Calculated properties

interstitial C near the interface of SiO2 on 4H-SiC(11-20), 2.5 Å into the amorphous SiO2 from interface 2, bonded to 2 O + 1 Si at charge +2, bonded to 2 O + 1 Si at charge -2
functional: TASK
remark: one site in one model; includes a wider rearrangement of the stack; its rebonding leaves an atom further out short of a bond; the defect moves or rebonds away from this site; the same calculation in HSE06 missed its lab check
U_eff (q = 0): 1.96 eV

transition state in the aqueous cleavage of the Si-C bond of SiH-CH2 at a corner of the cage Si4(CH2)6, whose other corners bear H (a cluster model of SiC) by HF2⁻, 3 further explicit waters, etchant at 1 mol/L, direct path with no adduct; at this point: Si-F forms, Si-C breaks and H transfer
functional: ωB97M-V/SMD//B3LYP-D4
Wiberg bond index (WBI) for the Si-C bond to the departing group: 0.25
central Si atomic charge (IAO): 1.35 e
IAO-derived partial atomic charge on the C being displaced: -1.16 e
Wiberg bond order (WBO) of the forming silicon–fluorine bond: 0.44

cod adsorbed on Al/Cu-terminated η2-CuAl(001) (axes b < c < a), cod: 1,5-cyclooctadiene
functional: r²SCAN+rVV10//rev-vdW-DF2
remark: the same calculation in rev-vdW-DF2 missed its lab check on binding energies
harmonic Gibbs free energy of adsorption at 10 Pa and 200 °C: -0.01 eV
harmonic Gibbs free energy of adsorption at 10 Pa and 300 °C: 0.28 eV
harmonic Gibbs free energy of adsorption at 10 Pa and 400 °C: 0.55 eV

surface-bound CH₃N(CH₂)CH₂CH₂N on aluminum-terminated Ni₂Al₃(10-11)
functional: RPBE//rev-vdW-DF2
remark: the same calculation in rev-vdW-DF2 missed its lab check
formation energy w.r.t. CH₄(g) + NH₃(g) + H₂(g): 3.83 eV

orthorhombic antipolar HfO₂ (space group No. 61, Pbca) containing calcium on 6.25% and niobium on 12.5% of its cation sites, zero stress, one Hf₂₆Nb₄Ca₂O₆₄ special quasirandom structure (SQS)
functional: r²SCAN+rVV10
remark: not checked against measurements
shortest lattice parameter of the pseudocubic cell: 4.989 Å
median of the three pseudocubic lattice parameters: 5.055 Å
length of the longest pseudocubic cell edge: 5.222 Å

GaAs, titanium atom occupying a gallium lattice site (Ti(Ga)), charge 0, spin 1/2, about D2d symmetry, nucleus: Ga with 4 As at 2.45 to 2.46 Å, 4.04 Å from the atom with the most spin, mean of 8 alike
functional: hybrid DFT (HSE06)
remark: the isotropic part lacks core polarization
⁶⁹Ga isotropic hyperfine coupling: 49.7 MHz
⁶⁹Ga anisotropic hyperfine parameter b (A∥ = a + 2b): 1.76 MHz

beta-Ga2O3 (C2/m), In on Ga's site next to interstitial O, charge -2, on the O site with 3 Ga at 1.84 to 1.94 Å and the Ga site with 6 O at 1.94 to 2.07 Å
functional: DFT (r2SCAN)
remark: such values missed their lab check, which had only other elements
defect-induced change in the 2p binding energy of one gallium atom 1.9 Å from the center of the defect (initial-state model, relative to the perfect crystal): -0.95 eV
defect-induced change in the 2p binding energy of one gallium atom 2.4 Å from the center of the defect (initial-state model, relative to the perfect crystal): -0.64 eV
defect-induced change in the 2p binding energy of one gallium atom 2.9 Å from the center of the defect (initial-state model, relative to the perfect crystal): -1.12 eV
defect-induced change in the 2p binding energy of one gallium atom 3.0 Å from the center of the defect (initial-state model, relative to the perfect crystal): -0.96 eV

bixbyite In₂O₃ (Ia-3, cubic), aluminum-zinc pair (Al(In)–Zn(In)), charge 0, spin 1/2, on the In site with 6 O at a mean 2.18 Å and the In site with 6 O at a mean 2.19 Å, about C1 symmetry, nucleus: Al with 6 O at 1.91 to 2.02 Å, part of the defect, 1.99 Å from the atom with the most spin
functional: r²SCAN on HSE06 geometries
remark: a lower, rearranged state exists; the isotropic part lacks core polarization
a_iso(²⁷Al): -18.8 MHz
²⁷Al dipolar hyperfine coupling b (A_∥ = a_iso + 2b): 0.67 MHz

Ga₇AlAs₈ (F-43m, cubic), titanium atom occupying a gallium lattice site (Ti(Ga)), ordered alloy, 24g site, CN = 4 (As), mean bond 2.46 Å
functional: DFT (r2SCAN)
remark: the spin is unsure
unpaired-spin count for q = +1: 0.0
unpaired-spin count for q = 0: 1
unpaired-spin count for q = -1: 2
μ_Ti in the PAW sphere at defect charge state q = 0: 0.86 μB
μ_Ti in the PAW sphere at defect charge state q = -1: 1.41 μB

reaction [WO₂(C₃H₂O₄)(OH)₂]²⁻ + C₃H₄O₄ ⇌ [WO₂(C₃H₂O₄)₂]²⁻ + 2 H₂O in aqueous solution, ligand, in any protonation state: malonate
functional: LC-ωPBE-D3(BJ)/SMD//B3LYP-D4 with no outer waters
remark: not checked against measurements, and ωB97M-V/SMD's mean absolute error on binding constants is 9.3 log units
logarithm of the equilibrium constant (log_10 K) at 25 °C: 6.9

H₁₂Si₁₀₈ model of a-Si:H with 10% H, reaction Si-H + H2S → Si-SH + H2 of one molecule with one Si-H bond, d(Si–H) = 1.49 Å, site selected for a low-lying TS, Si attacked (1 H + 3 Si), H leaving (bonded to 1 Si)
functional: PBE0-D3(BJ) on r²SCAN+rVV10 geometries
remark: barely checked against measurements; a learned potential made the glass; other bonds change too; some cells of the glass have a lower form; probably about 0.2 eV too low, to judge by coupled cluster on molecules
energy of the transition state with respect to the separated reactants (free molecule and glass): 0.99 eV

corundum (Al₂O₃), lanthanum-copper pair (La(Al)–Cuᵢ), charge state 0, total spin 1/2, approximate point group C1
functional: PBEsol on HSE06 geometries
remark: this charge is never the stable one
net unpaired spin on all aluminum atoms combined: 0.21 electrons
net unpaired spin on all copper atoms combined: 0.26 electrons
net unpaired spin on all lanthanum atoms combined: 0.09 electrons
net unpaired spin on all oxygen atoms combined: 0.44 electrons

rhombohedral AlF₃, oxygen atom occupying a fluorine lattice site (O(F))
functional: hybrid DFT (HSE06)
closest oxygen–fluorine distance, charge state +2: 1.31 Å
displacement of O from the lattice site in charge state +2: 0.60 Å

alpha-cristobalite SiO₂ (101) surface, single silanol coverage 4.9 /nm², reaction O-WCl4* + BEt3 → O-WEtCl3* + BEt2Cl (ligand swap with a co-reactant; following O-H* + WCl5 → O-WCl4* + HCl; the grafted W is bonded to one O and one OH of the surface), in-plane supercell area 1.63 nm²
functional: HSE06-D3(BJ)//r²SCAN+rVV10
remark: not checked against measurements; the reference surface relaxed to a lower form
E_ads before reaction (negative = bound): -0.66 eV
energy change on going from the separated reactants to the separated products: -0.07 eV
energy change from the separated reactants to the separated products, at the energetically preferred site found: -0.09 eV
E(adsorbed products) − E(separated reactants), before desorption: -0.33 eV
desorption energy of the gas-phase product: 0.26 eV

m-ZrO₂(-111) surface, adsorbate-free, reaction Ti(OiPr)4 → Ti(OiPr)3* + OiPr* (dissociative adsorption), A_cell = 1.33 nm²
functional: r²SCAN+rVV10
remark: the saddle covers only a later part of the step
change in outward electric dipole moment per cell on forming the activated complex from the unreacted surface: 0.67 e Å

thermal ALD of molybdenum films on Mo(110) from Mo(C₆H₆)(CO)₃, with CH₃CH(CH₃)OH as the second reactant, doses: 10 Pa for 2 s then 100 Pa for 10 s, with 5 s purges
functional: a mean-field microkinetic model on optB88-vdW//rev-vdW-DF2 (worse than guessing on published processes)
remark: this model missed its lab check; the model has no sink for the precursor's carbon, so any that stays limits growth; no growth of Mo, with solid C favoured; that may be false, as this functional puts deposition too far uphill; the precursor alone deposits more if its residues can form a compound; not yet steady
net areal density of Mo atoms added per cycle at 300 °C: 0.075 atoms/nm²

Fe (Im-3m, cubic), fully relaxed (110)[001] shear deformation
functional: DFT (PBEsol)
remark: past the first instability in PBEsol
smallest iron–iron separation at maximum stress between atoms that were neighbours at zero strain: 2.3 Å
longest Fe–Fe bond length at peak stress (bonds as defined in the unstrained crystal): 3.00 Å

wurtzite AlN (P63mc), Hf on Al's site next to Ti on Al's site, charge +1, spin 1/2, about Cs symmetry, nucleus: N with 2 Al at 1.88 Å, 1 Hf at 2.01 Å and 1 Ti at 2.08 Å, 2.08 Å from the atom with the most spin
functional: hybrid DFT (HSE06)
PAW-sphere p spin population of the atom: 0.003 electrons

clean TiN(100) surface, C atom (in C2H6N; bonded to 3 H and N; one of 2 alike) of the adsorbed product of the step SiH(NMe2)3 → SiH(NMe2)2* + NMe2*, adsorbate coverage of 0.86 per nm²
functional: r²SCAN ΔSCF on r²SCAN+rVV10 geometries
remark: its lab check passed, but had no case like this; the program warned about the relaxation's electronic state; the product may have lower forms; the hole is probably overscreened in this small cell
C 1s BE (vs. E_F, one-point calibration to experiment): 286.05 eV

wurtzite-structure GaN containing 4.17 at.% beryllium and 4.17 at.% germanium relative to total cations, no applied stress, one quasirandom Ga₄₄Be₂Ge₂N₄₈ supercell, single-domain homogeneous reversal by way of the h-BN-type structure
functional: DFT (LDA)
remark: the same calculation in r2SCAN+rVV10 missed its lab check; real films switch at far lower fields
intrinsic switching field from the maximum slope of the energy path, forward: 38.6 MV/cm
E_c (intrinsic, max. path slope, backward): 38.5 MV/cm

gaseous PMe2(NHtBu), name: (tert-butylamino)dimethylphosphine
functional: G0W0@ωB97X-D3(BJ)//ωB97X-D3(BJ)
electron binding energy of occupied level 7, numbered downward from the highest with degenerate levels taken together: 13.8 eV
electron binding energy of occupied level 8, numbered downward from the highest with degenerate levels taken together: 14.2 eV
electron binding energy of occupied level 9, numbered downward from the highest with degenerate levels taken together: 14.7 eV
electron binding energy of occupied level 10, numbered downward from the highest with degenerate levels taken together: 15.3 eV
electron binding energy of occupied level 11, numbered downward from the highest with degenerate levels taken together: 16.1 eV
electron binding energy of occupied level 12, numbered downward from the highest with degenerate levels taken together: 17.8 eV

a-InGaZnO₄ obtained at a quenching rate of 3 K ps⁻¹, O atom (neighbours Ga at 1.95 Å (which has 4 O), Ga at 2.00 Å (4 O), In at 2.07 Å (4 O), Zn at 2.11 Å (5 O); 2.44 Å from the defect) at an O vacancy (charge +2; the missing O was bonded to 2 In, 1 Ga and 1 Zn; nearest metals Zn at 2.0 Å, In at 2.4 Å, Ga at 2.6 Å, In at 2.8 Å and Zn at 3.2 Å), 1 eV broadening applied, energy calibrant: measured ZnO peak
functional: r²SCAN with half a core hole
remark: such values missed their lab check; a learned potential made the glass
oxygen K-edge XAS onset (0.25 Mb cross-section threshold): 531.94 eV
center of gravity of the O K-edge absorption from 528 to 548 eV: 538.95 eV
position of the 1st of 4 absorption peaks at the O K edge: 533.2 eV
O K-edge absorption peak energy (2nd of 4 peaks): 535.7 eV
energy of the 3rd of 4 peaks in the O K-edge XAS spectrum: 538.6 eV
4th peak energy in O K-XANES (of 4 peaks): 543.4 eV

a-GaZnO (Ga:Zn = 1:1), Ga atom (with a share of the trapped electrons; neighbours O at 1.86, 1.87 and 1.89 Å; H at 1.53 Å; nearest metal Zn at 2.90 Å; 1.53 Å from the defect) at an O vacancy with one H 3.9 Å away (charge -1; as H on metal; the missing O was bonded to 3 Ga; the metals nearest to the vacant site are Ga at 1.3 Å, Ga at 1.5 Å, Zn at 1.8 Å, Zn at 3.2 Å and Zn at 3.3 Å)
functional: DFT (r2SCAN)
remark: a learned potential made the glass; metals trap two of the electrons
Δn_s in the atomic sphere relative to the same atom without the defect: 0.09

ScAl7N8 (Cm), Pd on Sc's site, an ordered alloy
functional: hybrid DFT (HSE06)
remark: less sure for a partly filled d or f shell; the host's gap may be too narrow
(2+/1+) thermodynamic transition level above the valence band edge: 0.55 eV
(2+/1+) thermodynamic transition level below the conduction band edge: 4.80 eV
(1+/0) thermodynamic transition level above the valence band edge: 1.38 eV
donor ionization energy (1+/0): 3.96 eV
acceptor ionization energy (0/1-): 2.73 eV
(0/1-) thermodynamic transition level below the conduction band edge: 2.62 eV

a-InZnO (In:Zn = 1:1), In atom (with a share of the trapped electrons; neighbours O at 2.10, 2.17, 2.24, 2.37 and 2.49 Å; nearest metal In at 3.07 Å; 1.82 Å from the defect) at an O vacancy with one H 2.2 Å away (charge -1; as H on metal; the missing O was bonded to 2 In and 1 Zn; the metals nearest to the vacant site are In at 1.6 Å, In at 1.8 Å, Zn at 2.3 Å, In at 3.2 Å and In at 3.3 Å)
functional: DFT (r2SCAN)
remark: a learned potential made the glass; the structure isn't a minimum in HSE06; it may ionize in a larger cell; metals trap two of the electrons, and in HSE06 such forms are almost never as stable as charge +1
Δn_s in the atomic sphere relative to the same atom without the defect: 0.06

monoclinic HfO₂ (P2₁/c, monoclinic), magnesium-niobium pair (Mg(Hf)–Nb(Hf)), charge 0, spin 1/2, about C1 symmetry, nucleus: Hf with 7 O at 2.06 to 2.23 Å, 2.23 Å from the atom with the most spin
functional: DD-PBE0 on HSE06 geometries
remark: this charge is never the stable one
atomic spin population (Voronoi partitioning): -0.012 electrons

h-BN, boron-silicon pair (B(N)–Si(B)), at the measured lattice, charge -1, atom: B with 2 B at 1.60 Å and 1 Si at 1.75 Å, part of the defect
functional: PBEsol ΔSCF on r²SCAN geometries
remark: such values missed their lab check, which had only other elements
B 1s core-level binding energy shift from the defect-free crystal: -5.85 eV

ZnO (P6₃mc, hexagonal), V_Zn at the perfect basal screw dislocation, Burgers vector 1/3⟨11-20⟩, line along ⟨11-20⟩, core structure: shuffle set, in the middle of a six-membered ring, one defect per 12.9 Å of line
functional: DFT (r2SCAN)
distance of the lowest-energy site from the dislocation core centre, charge state -2: 2.1 Å
excess Voronoi volume of its most stable site in the clean dislocation core, for charge state -2: -2.4 %

thermal ALD of CoSi₂ on Co/Si-terminated CoSi₂(110) using Co₂(CO)₈ and then SiH₂I₂, doses: 10 Pa for 2 s then 100 Pa for 10 s, with 5 s purges
functional: a mean-field microkinetic model on r²SCAN+rVV10//rev-vdW-DF2 (worse than guessing on published processes)
remark: this model missed its lab check; growth from the precursor alone may be false; the model has no sink for the precursor's carbon, so any that stays limits growth; a dose's limit may be the assumed depth at some temperatures
lowest deposition temperature within the ALD window, scanned from 50 to 400 °C: 100 °C

reaction ZrF* + H* → Zr* + HF* on Al-terminated D023-ZrAl3(110)
functional: optB88-vdW//rev-vdW-DF2
remark: this method puts whole depositions too far uphill
ΔE of reaction with adsorbates at infinite separation: 2.67 eV

interstitial oxygen at the asymmetric Σ27 grain boundary (1 -4 1)/(-11 -4 5) in body-centred cubic tungsten (35.4° misorientation), site ranked 80 of 88 by stability with a machine-learned interatomic potential (1 = most stable), 0.78 solute atoms/nm²
functional: DFT (r2SCAN)
remark: it moved off that site as it relaxed
nearest-neighbor O-W distance (shortest): 2.03 Å
Bader charge of the O solute: -1.29 e
Voronoi polyhedron volume of the O impurity: 11.2 Å^3

Si, bismuth-silicon pair (Bi(Si)–Siᵢ), spin state with total moment 1 μB for defect charge 0 and 0 μB for defect charge -1
functional: DFT (r2SCAN)
remark: it has rearranged away from the named sites; such values missed their lab check
emission FWHM at 0 K for electron capture in charge state 0: 0.05 eV
spectral width of the emission at T = 0 K (h⁺ capture, initial q = -1): 0.06 eV